Simulation summary

[PBEsol ΔSCF on r2SCAN geometries] InGaZnO4 (IGZO) [P2/m], N(O)–Va(In) pair, Ga and Zn ordered in rows, charge +2, on the In site with 6 O at 2.15 to 2.21 Å and the O site with 1 Ga at 1.94 Å and 3 In at 2.21 to 2.23 Å, atom: In with 6 O at 2.10 to 2.45 Å, 2.3 Å from the defect (remark: such values missed their lab check, which had only other elements): In 3d binding energy shift with respect to the corresponding site in the pristine bulk = 1.13 eV, ΔEB(In 3d) relative to the perfect-crystal In site average = 1.11 eV